| crystal | case | functional | remark | result |
|---|---|---|---|---|
| the aqueous cleavage of the Ge-Ge bond of GeH(OH)2-GeH3 (a cluster model of germanium) by NH2O⁻ | 3 further explicit waters, etchant at 1 mol/L, associative path | PBE0-D3(BJ)/SMD//B3LYP-D4 | this method missed its lab check; ωB97M-V's barriers for Ge and SiGe are far above those from measured etch rates | Gibbs energy of activation at 25 °C taken as the largest increase from the reactants or any preceding minimum 73.0 kJ/mol; log10 of the per-bond transition state theory rate in s⁻¹ at 25 °C in 1 M etchant 0.0 |
| HF attack on a Si(OH)F2-OSiH3 cluster representing SiO2 with Si–O bond rupture in aqueous medium | no further explicit waters, etchant at 1 mol/L, associative path | DLPNO-CCSD(T)/CBS//B3LYP-D4 plus ωB97M-V/SMD solvation | this method missed its lab check | Gibbs energy of activation at 25 °C taken as the largest increase from the reactants or any preceding minimum 107.5 kJ/mol; log10 of the per-bond transition state theory rate in s⁻¹ at 25 °C in 1 M etchant -6.0 |
| aqueous cleavage of the Si-Ge bond of SiH-Ge at a corner of a ten-atom cage cut from silicon and capped with H, as on a (111) face, with Si elsewhere (a cluster model of SiGe) by water | 3 further explicit waters, in pure water, an alternative to the lowest path found, direct path with no adduct | ωB97M-V/SMD//B3LYP-D4 | this method missed its lab check; rough, as a constrained structure stands in for a saddle; ωB97M-V's barriers for Ge and SiGe are far above those from measured etch rates | Gibbs energy of activation at 25 °C taken as the largest increase from the reactants or any preceding minimum 127.4 kJ/mol |
| aqueous reaction of HF2⁻ and NH4⁺ with Si(NH2)(OH)2-NHSiH3 (a model cluster for Si3N4) that breaks the Si–N bond | 3 further explicit waters, etchant at 1 mol/L, its parts already together, an alternative to the lowest path found, associative path | LC-ωPBE-D3(BJ)/SMD//B3LYP-D4 | this method missed its lab check; ωB97M-V's Si-N barriers are far below those from measured etch rates | Gibbs energy of activation at 25 °C taken as the largest increase from the reactants or any preceding minimum 53.1 kJ/mol |
| wet-etch step in which OH⁻ breaks the Si-O bond of Si(OH)3-OH in water | 1 further explicit water, etchant at 1 mol/L, associative path | LC-ωPBE-D3(BJ)/SMD//B3LYP-D4 | this method missed its lab check; with so few waters the barrier may be far off | Gibbs energy of activation at 25 °C taken as the largest increase from the reactants or any preceding minimum 50.3 kJ/mol; log10 of the per-bond transition state theory rate in s⁻¹ at 25 °C in 1 M etchant 4.0 |
| the aqueous cleavage of the Hf-O bond of Hf(OH)3-OHf(OH)3 (a cluster model of HfO2) by HF2⁻ with NH4⁺ | 3 further explicit waters, etchant at 1 mol/L, its parts already together, an alternative to the lowest path found, a path on which the metal first binds the new group | LC-ωPBE-D3(BJ)/SMD//B3LYP-D4 | this method missed its lab check; the metal has fewer neighbors than in many solids, so may react far more easily than its film; the metal may hold too few waters; ωB97M-V's barriers on metals are below measured ones; forms with a further bridge, which can be much lower, were left out | Gibbs energy of activation at 25 °C taken as the largest increase from the reactants or any preceding minimum 52.1 kJ/mol |
| the aqueous cleavage of the Al-N bond of AlCl2(H2O)-NH2 (a cluster model of AlN) by HCl | 3 further explicit waters, etchant at 1 mol/L, its parts already together, a path on which the metal first binds the new group | DLPNO-CCSD(T)/CBS//B3LYP-D4 plus ωB97M-V/SMD solvation | this method missed its lab check; the metal has fewer neighbors than in many solids, so may react far more easily than its film; the metal may hold too few waters; ωB97M-V's barriers on metals are below measured ones | Gibbs energy of activation at 25 °C taken as the largest increase from the reactants or any preceding minimum 83.6 kJ/mol; per-bond log10 TST rate (rate in s⁻¹) for 1 M preassociated etchant at T = 25 °C -1.9 |
| the aqueous cleavage of the Si-N bond of Si(NH2)F2-NHSiH3 (a cluster model of silicon nitride) by OH⁻ with N(CH3)4⁺ | 3 further explicit waters, etchant at 1 mol/L, its parts already together, an alternative to the lowest path found, associative path | ωB97M-V/C-PCM//B3LYP-D4 | this method missed its lab check; ωB97M-V's Si-N barriers are far below those from measured etch rates | Gibbs energy of activation at 25 °C taken as the largest increase from the reactants or any preceding minimum 70.1 kJ/mol |
| aqueous cleavage of the Ge-O bond of GeH2(GeH3)-OH (a cluster model of germanium) by OH⁻ | 3 further explicit waters, etchant at 1 mol/L, associative path | PBE0-D3(BJ)/SMD//B3LYP-D4 | this method missed its lab check | Gibbs energy of activation at 25 °C taken as the largest increase from the reactants or any preceding minimum 42.7 kJ/mol; log10 of the per-bond transition state theory rate in s⁻¹ at 25 °C in 1 M etchant 5.3 |
| the aqueous cleavage of the Si-C bond of Si(OH)F2-CH3 (a cluster model of a low-k organosilicate) by HF with H3O⁺ | 3 further explicit waters, etchant at 1 mol/L, its parts already together, an alternative to the lowest path found, associative path | ωB97M-V/SMD//B3LYP-D4 | this method missed its lab check | Gibbs energy of activation at 25 °C taken as the largest increase from the reactants or any preceding minimum 152.4 kJ/mol |
| Ge–Ge bond cleavage by water in the Ge cluster model Ge(GeH3)(OH)2-GeH3 in the aqueous phase | 1 further explicit water, in pure water, direct path with no adduct | r²SCAN-D4/SMD//B3LYP-D4 | this method missed its lab check; ωB97M-V's barriers for Ge and SiGe are far above those from measured etch rates | Gibbs energy of activation at 25 °C taken as the largest increase from the reactants or any preceding minimum 146.0 kJ/mol; base-10 logarithm of the per-bond Eyring rate (s⁻¹) in neat water at 25 °C -12.8 |
| the aqueous cleavage of the Si-Br bond of SiH2(SiH3)-Br (a cluster model of silicon after a halogen's etch) by HF2⁻ | 3 further explicit waters, etchant at 1 mol/L, associative path | r²SCAN-D4/SMD//B3LYP-D4 | this method missed its lab check; rough, as its top isn't a saddle | Gibbs energy of activation at 25 °C taken as the largest increase from the reactants or any preceding minimum 26.1 kJ/mol; log10 of the per-bond transition state theory rate in s⁻¹ at 25 °C in 1 M etchant 8.2 |
| H3PO4-mediated Ge–O cleavage of Ge(OH)3-OSiH3 in water (cluster model for the oxide of SiGe) | 2 further explicit waters, etchant at 1 mol/L, a second alternative to the lowest path found, associative path | ωB97M-V/C-PCM//B3LYP-D4 | this method missed its lab check | Gibbs energy of activation at 25 °C taken as the largest increase from the reactants or any preceding minimum 57.7 kJ/mol |
| splitting of SiF3-Si(SiH3)2GeH3 (a cluster standing in for SiGe) at its Si-Si bond by HF in water | 3 further explicit waters, etchant at 1 mol/L, associative path | ωB97M-V/SMD//B3LYP-D4 | this method missed its lab check; B3LYP-D4 and ωB97M-V disagree, so the saddle may be misplaced | Gibbs energy of activation at 25 °C taken as the largest increase from the reactants or any preceding minimum 87.5 kJ/mol; log10 of the per-bond transition state theory rate in s⁻¹ at 25 °C in 1 M etchant -2.5; log10 of the bimolecular Eyring rate constant per bond (L mol⁻¹ s⁻¹, 25 °C, dilute limit) -2.5 |
| the aqueous cleavage of the Si-O bond of SiF3-OSiH3 (a cluster model of SiO2) by NH3 | 3 further explicit waters, etchant at 1 mol/L, associative path | LC-ωPBE-D3(BJ)/SMD//B3LYP-D4 | this method missed its lab check; another of the molecules may react from a side branch more easily | Gibbs energy of activation at 25 °C taken as the largest increase from the reactants or any preceding minimum 37.0 kJ/mol; log10 of the per-bond transition state theory rate in s⁻¹ at 25 °C in 1 M etchant 6.3 |
| wet chemical oxidation of the Si-Sn bond in SiGeSn (cluster model SiH3-SnH3) by HO2⁻ in water | 3 further explicit waters, etchant at 1 mol/L, multistep oxidation | ωB97M-V/C-PCM//B3LYP-D4 | this method missed its lab check | Gibbs energy of activation at 25 °C taken as the largest increase from the reactants or any preceding minimum 38.6 kJ/mol; log10 of the per-bond transition state theory rate in s⁻¹ at 25 °C in 1 M etchant 6.0 |
| the aqueous oxidation of the Si-H bond of SiF3-H by H2O2 with F⁻ | 3 further explicit waters, etchant at 1 mol/L, its parts already together, multistep oxidation | LC-ωPBE-D3(BJ)/SMD//B3LYP-D4 | this method missed its lab check | activation free energy at 25 °C (largest rise from the reactants or any earlier minimum, on or off the pathway) 92.1 kJ/mol; per-bond log10 TST rate (rate in s⁻¹) for 1 M preassociated etchant at T = 25 °C -3.3 |
| aqueous cleavage of the Si-Si bond of SiF3-SiH2CH3 (a cluster model of carbon-doped silicon) by HF | 3 further explicit waters, etchant at 1 mol/L, associative path | DLPNO-CCSD(T)/CBS//B3LYP-D4 plus ωB97M-V/SMD solvation | this method missed its lab check | Gibbs energy of activation at 25 °C taken as the largest increase from the reactants or any preceding minimum 140.1 kJ/mol; log10 of the per-bond transition state theory rate in s⁻¹ at 25 °C in 1 M etchant -11.7 |
| the aqueous cleavage of the Si-O bond of SiF3-OGa(OH)2(H2O) (a cluster model of a silicate of Ga) by OH⁻ | 3 further explicit waters, etchant at 1 mol/L, an alternative to the lowest path found, associative path | r²SCAN-D4/SMD//B3LYP-D4 | this method missed its lab check; the metal has fewer neighbors than in many solids, so may react far more easily than its film; the metal may hold too few waters; forms with a further bridge, which can be much lower, were left out | Gibbs energy of activation at 25 °C taken as the largest increase from the reactants or any preceding minimum 35.2 kJ/mol |
| aqueous cleavage of the Si-As bond of SiF3-AsH2 (a cluster model of arsenic-doped silicon) by HF | 3 further explicit waters, etchant at 1 mol/L, an alternative to the lowest path found, associative path | ωB97M-V/SMD//B3LYP-D4 | this method missed its lab check; a structure keeps a stray imaginary mode | Gibbs energy of activation at 25 °C taken as the largest increase from the reactants or any preceding minimum 47.8 kJ/mol |
| Si–Si scission by aqueous HF/H3O⁺ in SiH(OH)2-SiH3 (Si cluster model) | 3 further explicit waters, etchant at 1 mol/L, its parts already together, an alternative to the lowest path found, associative path | r²SCAN-D4/SMD//B3LYP-D4 | this method missed its lab check | Gibbs energy of activation at 25 °C taken as the largest increase from the reactants or any preceding minimum 101.4 kJ/mol |
| Si–C bond-breaking reaction of SiF3-CH2Si(OH)3 (a cluster modeling SiC or SiCO) with F⁻ in water | 3 further explicit waters, etchant at 1 mol/L, associative path | ωB97M-V/C-PCM//B3LYP-D4 | this method missed its lab check | activation free energy at 25 °C (largest rise from the reactants or any earlier minimum, on or off the pathway) 125.0 kJ/mol; log10 of the per-bond transition state theory rate in s⁻¹ at 25 °C in 1 M etchant -9.1 |
| aqueous reaction between the OH⁻ anion and Si(SiH3)2(OH)-H (a cluster analogue of silicon) that breaks the Si–H bond | 3 further explicit waters, etchant at 1 mol/L, an alternative to the lowest path found, associative path | r²SCAN-D4/SMD//B3LYP-D4 | this method missed its lab check; rough, as a constrained structure stands in for a saddle | Gibbs energy of activation at 25 °C taken as the largest increase from the reactants or any preceding minimum 47.0 kJ/mol |
| Si–O bond cleavage in Si(OH)F2-OSi(OH)3 (SiO2 cluster model) by HF with HCl in aqueous solution | 3 further explicit waters, etchant at 1 mol/L, its parts already together, associative path | ωB97M-V/SMD//B3LYP-D4 | this method missed its lab check | Gibbs energy of activation at 25 °C taken as the largest increase from the reactants or any preceding minimum 36.4 kJ/mol; per-bond log10 TST rate (rate in s⁻¹) for 1 M preassociated etchant at T = 25 °C 6.4 |
| reaction in water in which ClO⁻ oxidizes the Si-H bond of SiH2(GeH3)-H (a molecular model of SiGe) | 3 further explicit waters, etchant at 1 mol/L, multistep oxidation | DLPNO-CCSD(T)/CBS//B3LYP-D4 plus ωB97M-V/SMD solvation | this method missed its lab check; only the oxidant's O transfer was searched, and its Cl transfer may be much faster | Gibbs energy of activation at 25 °C taken as the largest increase from the reactants or any preceding minimum 81.6 kJ/mol; log10 of the per-bond transition state theory rate in s⁻¹ at 25 °C in 1 M etchant -1.5 |
| the aqueous cleavage of the Ge-Ge bond of GeH2(GeH3)-GeH3 (a cluster model of germanium) by water | 6 further explicit waters, in pure water, direct path with no adduct | ωB97M-V/SMD//B3LYP-D4 | this method missed its lab check; rough, as its top isn't a saddle; ωB97M-V's barriers for Ge and SiGe are far above those from measured etch rates | Gibbs energy of activation at 25 °C taken as the largest increase from the reactants or any preceding minimum 160.3 kJ/mol; base-10 logarithm of the per-bond Eyring rate (s⁻¹) in neat water at 25 °C -15.3 |
| wet chemical oxidation of the Si-Sn bond in SiGeSn (cluster model SiH2(OH)-SnH3) by HO2⁻ in water | 3 further explicit waters, etchant at 1 mol/L, multistep oxidation | ωB97M-V/C-PCM//B3LYP-D4 | this method missed its lab check | Gibbs energy of activation at 25 °C taken as the largest increase from the reactants or any preceding minimum 31.3 kJ/mol; log10 of the per-bond transition state theory rate in s⁻¹ at 25 °C in 1 M etchant 7.3 |
| the aqueous cleavage of the Si-O bond of Si(OH)3-OSi(OSiH3)3 (a cluster model of SiO2) by HF with H3O⁺ | 3 further explicit waters, etchant at 1 mol/L, its parts already together, an alternative to the lowest path found, associative path | ωB97M-V/SMD//B3LYP-D4 | this method missed its lab check | Gibbs energy of activation at 25 °C taken as the largest increase from the reactants or any preceding minimum 62.3 kJ/mol |
| water attack on the Si-O bond of Si(CH2SiH3)(OH)2-OSiH3 that cleaves it with H3PO4 assistance, in aqueous solution (cluster model of a low-k dielectric or silane monolayer) | 3 further explicit waters, etchant at 1 mol/L, associative path | ωB97M-V/SMD//B3LYP-D4 | this method missed its lab check | Gibbs energy of activation at 25 °C taken as the largest increase from the reactants or any preceding minimum 95.1 kJ/mol; log10 of the per-bond transition state theory rate in s⁻¹ at 25 °C in 1 M etchant -3.9; log10 of the bimolecular Eyring rate constant per bond (L mol⁻¹ s⁻¹, 25 °C, dilute limit) -3.9 |
| reaction in which H2O2 in water oxidizes the cadmium–tellurium bond of the CdTe model cluster Cd(OH)(H2O)2-TeH | 3 further explicit waters, etchant at 1 mol/L, multistep oxidation | ωB97M-V/SMD//B3LYP-D4 | this method missed its lab check; B3LYP-D4 and ωB97M-V disagree, so the saddle may be misplaced; probably too high, as this functional overestimates saddles with a long O-O bond; the metal has fewer neighbors than in many solids, so may react far more easily than its film; the metal may hold too few waters; ωB97M-V's barriers on metals are below measured ones | activation free energy at 25 °C (largest rise from the reactants or any earlier minimum, on or off the pathway) 100.9 kJ/mol; log10 of the per-bond transition state theory rate in s⁻¹ at 25 °C in 1 M etchant -4.9 |
| In-O bond cleavage of the In(OH)2(H2O)-OZn(OH)(H2O)2 cluster for an oxide of In, Ga, Zn or Sn such as IGZO or ITO, by HF2⁻ anion in aqueous solution | 3 further explicit waters, etchant at 1 mol/L, an alternative to the lowest path found, a path on which the metal first binds the new group | PBE0-D3(BJ)/SMD//B3LYP-D4 | this method missed its lab check; the metal has fewer neighbors than in many solids, so may react far more easily than its film; the metal may hold too few waters; ωB97M-V's barriers on metals are below measured ones; forms with a further bridge, which can be much lower, were left out | Gibbs energy of activation at 25 °C taken as the largest increase from the reactants or any preceding minimum 25.0 kJ/mol |
| H3PO4 attack on an Al(OH)2(H2O)-SbH2 cluster representing AlSb with Al–Sb bond rupture in aqueous medium | 3 further explicit waters, etchant at 1 mol/L, an alternative to the lowest path found, a path on which the metal first binds the new group | ωB97M-V/C-PCM//B3LYP-D4 | this method missed its lab check; the metal has fewer neighbors than in many solids, so may react far more easily than its film; the metal may hold too few waters; ωB97M-V's barriers on metals are below measured ones | Gibbs energy of activation at 25 °C taken as the largest increase from the reactants or any preceding minimum 41.7 kJ/mol |